According to DFT-LDA, Sn$_{2}$GeC (P3m1, #156) (remark: doubtful) has a density of states within about 0.2 eV of the Fermi level of 0.215 states/eV per atom.
According to revPBE+D3(BJ), AuBiAsF (P3m1, #156) (remark: doubtful: the cell's symmetry or starting geometry may have kept it from a lower structure) has a density of states within about 0.2 eV of the Fermi level of 0.534 states/eV per atom and a mean Fermi velocity of 5.267 10⁵ m/s.